Compound  Space group  Theory  Result
Ba₃As₂O₆  P-1, triclinic  DFT-r2SCAN  hole effective mass at 11° from [111] 7.7 m_e; hole effective mass at 9° from [01−1] 12 m_e; hole effective mass m_h* at 12° from [100] 27 m_e
IrHgTlF₆  P-31c, trigonal  DFT-r2SCAN  m_h* (ab plane) 7.0 m_e; effective hole mass along the crystallographic c axis 8.6 m_e
La₅Ca₃Se₈  R-3m, rhombohedral  r2SCAN+rVV10  n(La 5d) per atom summed over filled states 2.2; n(La 4f) per atom summed over filled states 0.2; occupied La 4f band center relative to the Fermi level -2.66 eV; n(Se 4p) per atom summed over filled states 4.8; occupied Se 4p band center relative to the Fermi level -4.34 eV
Al₃Ni₂Y  P6/mmm, hexagonal  DFT-r2SCAN  n(Y 4d) per atom summed over filled states 2.1; occupied Y 4d band center relative to the Fermi level -2.56 eV; n(Ni 3d) per atom summed over filled states 8.9; occupied Ni 3d band center relative to the Fermi level -2.24 eV; n(Al 3p) per atom summed over filled states 2.4; occupied Al 3p band center relative to the Fermi level -3.49 eV